Simulation summary

| Crystal | Symmetry | System | Functional | ω at 50% κph accumulation (100 nm grains) [1/cm] | ω at 90% κph accumulation (100 nm grains) [1/cm] |
|---|---|---|---|---|---|
| rhombohedral CdInSbS | R3m, No. 160 | at a temperature of 300 K | r2SCAN+rVV10 | 39 | 82 |
| orthorhombic lithium disilicate | Pbcn, No. 60 | at a temperature of 300 K | r2SCAN | 108 | 306 |